{"formula": "Hg₂Sn₄SeS₂Te₃", "sg": "Pm, No. 6", "xc": "mBJ", "median energy of the optical transitions [eV]": 2.480}
{"formula": "AlGaMgS₃Se", "sg": "Cm, No. 8", "xc": "MVS", "median energy of the optical transitions [eV]": 7.442}
{"formula": "Cd2TiO4", "sg": "P4322", "xc": "mBJ", "median energy of the optical transitions [eV]": 7.011}
{"formula": "PtTiZr₂S₈", "sg": "P2/m, No. 10", "xc": "rev-vdW-DF2", "median energy of the optical transitions [eV]": 2.472}
{"formula": "Cu₂AgPS₄", "sg": "Pmn2₁, No. 31", "xc": "DFT-PBEsol", "median energy of the optical transitions [eV]": 4.181}
{"formula": "BaCaAl4O8", "sg": "Pm", "xc": "DD-r2SCANH", "median energy of the optical transitions [eV]": 15.42}
{"formula": "β-zinc pyrovanadate", "xc": "LC-ωPBE", "median energy of the optical transitions [eV]": 12.90}
{"formula": "CaHF", "sg": "F-43m", "xc": "DFT (r2SCAN)", "median energy of the optical transitions [eV]": 9.300, "energy of mixing from CaF2 and CaH2 in the Fm-3m structure [meV/atom]": 10.33}
{"formula": "TaVO5", "sg": "P4/n", "xc": "DFT-PBEsol", "median energy of the optical transitions [eV]": 5.230}
{"formula": "Al₄CdAs₄Se", "sg": "Cm, No. 8", "xc": "B1WC", "median energy of the optical transitions [eV]": 5.214}
{"formula": "CaH₄O₂Cl₂", "sg": "C2/m, No. 12", "xc": "HSE06+BSE", "median energy of the optical transitions [eV]": 8.558}
{"formula": "ordered Si₀.₂₅Ge₀.₇₅O₂", "sg": "P-4, No. 81", "xc": "RS-DDH", "median energy of the optical transitions [eV]": 15.76}
{"formula": "La2VAsO8", "sg": "I-4m2", "xc": "hybrid DFT (HSE06)", "median energy of the optical transitions [eV]": 10.36}
{"formula": "CuLaBaS₃", "sg": "Cmcm, No. 63", "xc": "hybrid DFT (HSE06)", "median energy of the optical transitions [eV]": 6.847}
{"formula": "WCrInScO₈", "sg": "P3m1, No. 156", "xc": "hybrid DFT (HSE06)", "median energy of the optical transitions [eV]": 7.718}
{"formula": "AlKSe₂", "sg": "C2/c, No. 15", "xc": "DFT-PBEsol", "median energy of the optical transitions [eV]": 6.029}
{"formula": "AgCuLi₁₀O₈", "sg": "C2/m, No. 12", "xc": "mBJ", "median energy of the optical transitions [eV]": 4.791}
{"formula": "corundum-type indium sesquioxide", "sg": "R-3c, No. 167", "xc": "HSEsol", "median energy of the optical transitions [eV]": 9.301}
{"formula": "Sr₂CsSbO₅", "sg": "Immm, No. 71", "xc": "hybrid DFT (HSE06)", "median energy of the optical transitions [eV]": 11.36}
{"formula": "delafossite CuLaO₂", "xc": "DFT-PBEsol", "median energy of the optical transitions [eV]": 6.155}
{"formula": "SnCaGeP₂", "sg": "R3m, No. 160", "xc": "BEEF-vdW", "median energy of the optical transitions [eV]": 2.854}
{"formula": "TlHg₂CsTeSe₃", "sg": "P1, No. 1", "xc": "DFT (r2SCAN)", "median energy of the optical transitions [eV]": 4.198, "energy of mixing from CsHg2TlTe4 and CsHg2TlSe4 in the I222 structure [meV/atom]": 5.036}
{"formula": "Heusler TiFe2Sn", "sg": "Fm-3m", "xc": "B1WC", "median energy of the optical transitions [eV]": 3.471}
{"formula": "Au₂CaSiS₄", "sg": "I222, No. 23", "xc": "hybrid DFT (HSE06)", "median energy of the optical transitions [eV]": 6.602}
{"formula": "Cu2ZnGa2Se3S2", "sg": "Cm", "xc": "DFT-PBEsol", "median energy of the optical transitions [eV]": 4.275, "energy of mixing from Cu2ZnGa2S5 and Cu2ZnGa2Se5 in the Cm structure [meV/atom]": -1.129}
{"formula": "TlHg₂CsTe₄", "sg": "I222, No. 23", "xc": "mTASK", "median energy of the optical transitions [eV]": 4.389}
{"formula": "ordered BeSe₀.₅Te₀.₅", "sg": "I-42d, No. 122", "xc": "hybrid DFT (HSE06)", "median energy of the optical transitions [eV]": 6.561}
{"formula": "orthorhombic calcium zirconium oxide", "xc": "DD-r2SCANH", "median energy of the optical transitions [eV]": 10.94}
{"formula": "PbSnSr₂H₁₂", "sg": "R-3, No. 148", "xc": "MS2", "median energy of the optical transitions [eV]": 5.598}
{"formula": "SnCu₄Be₂GeS₈", "sg": "C2, No. 5", "xc": "hybrid DFT (HSE06)", "median energy of the optical transitions [eV]": 6.375}
{"formula": "Ag₂SiS₃", "sg": "Cmc2₁, No. 36", "xc": "hybrid DFT (HSE06)", "median energy of the optical transitions [eV]": 7.110}
{"formula": "Zn2SnSe4", "sg": "P-42m", "xc": "hybrid DFT (HSE06)", "median energy of the optical transitions [eV]": 6.010}